DFT results

B₄AsSb₃ (space group R3m)
functional: HSEsol+SOC
calculated energy band gap: 1.11 eV

PH4Br (space group P4/nmm), +3% shear strain between [100] and [001]
functional: HSE06+D3
calculated energy band gap: 5.29 eV

AlB₂N₃ (space group Imm2), -1% (010) biaxial strain
functional: DD-RSH-CAM
calculated energy band gap: 5.27 eV

HfTiSi₂O₈ (space group C222)
functional: DD-PBE0
calculated energy band gap: 4.76 eV

Mg₅OSe₄ (space group I4̄m2)
functional: LDA
calculated energy band gap: 2.21 eV

CsKH2 (space group R3m)
functional: DD-r2SCANH
calculated energy band gap: 5.29 eV

LaPdAl4Ge2 (space group R-3m)
functional: r²SCAN
calculated energy band gap: 0.00 eV

FeCo2Sn4 (space group I4/mmm)
functional: r²SCAN
calculated energy band gap: 0.00 eV

CdZn₂S₂Se (space group I4̄m2), under an applied pressure of 2 GPa
functional: r²SCAN
calculated energy band gap: 1.91 eV

RbBeCl₃ (space group Cmc2₁), ε_[001] = +1.6%, uniaxial
functional: HISS
calculated energy band gap: 7.38 eV

AgNaCdSiS₄ (space group I4̄), constrained to the AgCuCdSiS₄ lattice
functional: HSE06
calculated energy band gap: 2.76 eV

HfSSe (space group P3m1), at 1.5 GPa
functional: r2SCANh
calculated energy band gap: 1.11 eV

LaAg₂Sn₂ (space group I4/mmm)
functional: HSE06
calculated energy band gap: 0.00 eV

BaMg2As2O8 (space group R-3), at 1.5 GPa
functional: r2SCAN+D4
calculated energy band gap: 4.58 eV

CaLa₂InO (space group P4/mmm)
functional: SG4
calculated energy band gap: 0.00 eV

InAl2PAs2 (space group P3m1), +2% uniaxial strain along [0001], other dimensions held
functional: LDA
calculated energy band gap: 0.58 eV

F (space group Fmmm)
functional: r2SCAN-L
calculated energy band gap: 3.14 eV

SrPdSb (space group P-6m2), +1% uniaxial strain along [1-100]
functional: rev-vdW-DF2
calculated energy band gap: 0.00 eV

Ge₂N₂O (space group Cmc2₁), ε_[010] = +2%, uniaxial
functional: revPBE0
calculated energy band gap: 5.22 eV

Mn₂As₃P₅ (space group P1)
functional: PBEsol+DMFT
calculated energy band gap: 0.00 eV

K₃ScCl₆ (space group R3̄), +2.4% strain along the [0001] axis, no transverse cell relaxation
functional: revTPSS
calculated energy band gap: 4.44 eV

Y₆NiPdAg₄ (space group C2/m)
functional: r²SCAN
calculated energy band gap: 0.00 eV

ZnAlSbS (space group R3m), constrained to the ZnAlAsS lattice
functional: r2SCAN+D3(BJ)
calculated energy band gap: 0.15 eV

ZrPtGe (space group F4̄3m), under an applied pressure of 3 GPa
functional: HSE06
calculated energy band gap: 1.64 eV